Computed values

Compound  Space group  Theory  Volume [Å³/atom]
Li3V2O5  P-1, no. 2  r2SCAN+U  8.6
MnGeP2  I-42d  DFT (PBE)  20.3